Calculated properties

With r²SCAN, we obtain for an In atom (bonded to 6 O; 2.98 Å from the defect) at interstitial H (charge -1; as a hydroxyl; nearest metals Zn at 2.3 Å, Zn at 2.5 Å, In at 2.6 Å, In at 2.6 Å and In at 2.8 Å) in amorphous In-Zn-O with In:Zn = 1:2 (remark: not checked against measurements; a learned potential made the glass; it may ionize in a larger cell; metals trap two of the electrons, and in HSE06 such forms are almost never as stable as charge +1; includes a lasting rearrangement of the glass; without the cell's charged background, about 0.2 eV higher per unit of positive charge; with the core hole its sign may differ) an initial-state In 1s binding-energy shift (relative to its element's mean in the defect-free film) of -0.17 eV and an initial-state In 1s binding-energy shift (relative to the same atom without the defect) of 0.21 eV.
Calculations on an In atom (neighbours O at 2.04, 2.06, 2.20, 2.24 and 2.33 Å; nearest metal In at 2.95 Å) in amorphous 3:2:1 indium-gallium-zinc oxide (no defects, quench #8) with r²SCAN (remark: not checked against measurements; a learned potential made the glass) yield an initial-state In 1s binding-energy shift (relative to its element's mean in the defect-free film) of -0.04 eV.
Calculations on an In atom (neighbours O at 2.09, 2.12, 2.17 and 2.19 Å; H at 1.80 Å; nearest metal In at 3.29 Å; 1.8 Å from the defect) at an O vacancy holding one H (charge -1; as H on metal; the missing O was bonded to 3 In and 1 Zn; nearest metals In at 2.0 Å, Zn at 2.4 Å, In at 2.4 Å, In at 2.5 Å and Zn at 2.9 Å) in amorphous 2:1:3 indium-gallium-zinc oxide with r²SCAN (remark: not checked against measurements; a learned potential made the glass; metals trap two of the electrons, and in HSE06 such forms are almost never as stable as charge +1; includes a lasting rearrangement of the glass; without the cell's charged background, about 0.2 eV higher per unit of positive charge; with the core hole its sign may differ) yield an initial-state In 1s binding-energy shift (relative to its element's mean in the defect-free film) of 0.54 eV and an initial-state In 1s binding-energy shift (relative to the same atom without the defect) of 0.30 eV.
Calculations on an In atom (bonded to 5 O; to 6 O without the defect; 2.34 Å from the defect) at an O vacancy (charge +2; the missing O was bonded to 4 In; nearest metals In at 2.3 Å, In at 2.5 Å, In at 2.5 Å, In at 2.7 Å and In at 3.7 Å) in amorphous In2O3 with r²SCAN (remark: not checked against measurements; a learned potential made the glass; without the cell's charged background, about 0.2 eV higher per unit of positive charge; with the core hole its sign may differ) yield an initial-state In 1s binding-energy shift (relative to its element's mean in the defect-free film) of 0.03 eV and an initial-state In 1s binding-energy shift (relative to the same atom without the defect) of -0.09 eV.
With r²SCAN, we obtain for an In atom (bonded to 6 O; 3.89 Å from the defect) at an O vacancy with one H 3.2 Å away (charge -1; as H on metal; the missing O was bonded to 2 In, 1 Ga and 1 Zn; the metals nearest to the vacant site are Ga at 1.5 Å, In at 1.9 Å, In at 2.1 Å, Ga at 3.7 Å and In at 3.8 Å) in amorphous 4:1:1 indium-gallium-zinc oxide (remark: not checked against measurements; a learned potential made the glass; it may ionize in a larger cell; metals trap two of the electrons, and in HSE06 such forms are almost never as stable as charge +1; includes a lasting rearrangement of the glass; without the cell's charged background, about 0.2 eV higher per unit of positive charge; with the core hole its sign may differ) an initial-state In 1s binding-energy shift (relative to its element's mean in the defect-free film) of 0.33 eV and an initial-state In 1s binding-energy shift (relative to the same atom without the defect) of 0.03 eV.
With r²SCAN, we obtain for an In atom (bonded to 6 O; 3.85 Å from the defect) at an O vacancy (charge +2; the missing O was bonded to 4 In; nearest metals In at 2.3 Å, In at 2.5 Å, In at 2.5 Å, In at 3.1 Å and In at 3.6 Å) in amorphous In-Ga-Zn oxide (In:Ga:Zn = 10:1:1) (remark: not checked against measurements; a learned potential made the glass; without the cell's charged background, about 0.2 eV higher per unit of positive charge; with the core hole its sign may differ) an initial-state In 1s binding-energy shift (relative to its element's mean in the defect-free film) of -0.34 eV and an initial-state In 1s binding-energy shift (relative to the same atom without the defect) of 0.10 eV.
With r²SCAN, we obtain for an In atom (bonded to 4 O and 1 H; to 5 O without the defect; 2.24 Å from the defect) at an O vacancy holding one H (charge +1; as H on metal; the missing O was bonded to 4 In; nearest metals In at 2.0 Å, In at 2.4 Å, In at 2.4 Å, In at 2.9 Å and In at 3.4 Å) in amorphous In-Zn-O with In:Zn = 5:1 (remark: not checked against measurements; a learned potential made the glass; without the cell's charged background, about 0.2 eV higher per unit of positive charge; with the core hole its sign may differ) an initial-state In 1s binding-energy shift (relative to its element's mean in the defect-free film) of 0.32 eV and an initial-state In 1s binding-energy shift (relative to the same atom without the defect) of 0.43 eV.
With r²SCAN, we obtain for an In atom (bonded to 6 O; 3.57 Å from the defect) at an O vacancy (charge +2; the missing O was bonded to 1 In and 2 Ga; nearest metals Ga at 2.1 Å, Ga at 2.2 Å, In at 2.8 Å, In at 3.4 Å and In at 3.5 Å) in amorphous 3:1:1 indium-gallium-zinc oxide (remark: not checked against measurements; a learned potential made the glass; without the cell's charged background, about 0.2 eV higher per unit of positive charge; with the core hole its sign may differ) an initial-state In 1s binding-energy shift (relative to its element's mean in the defect-free film) of 0.17 eV and an initial-state In 1s binding-energy shift (relative to the same atom without the defect) of 0.21 eV.